Task: estimate the PBEsol+DMFT result for AlB2-type molybdenum diboride.
Answer: largest long-lived d-shell local moment in the paramagnetic state 0.162 Bohr magnetons, maximum short-time (τ = 0) d-shell moment 1.746 Bohr magnetons and effective mass enhancement 1.137